DFT (PBE) predicts that Co1 Na4 O3 (No. 9) has a magnetic moment per atom of 0.0 μ_B/atom.
r²SCAN+D4 predicts that As2 O3 (No. 1) has a volumetric mass density of 3.88 g/cm3. Experimentally, As2 O3 (amorphous) has a density of 3738 kg/m³ (298 K).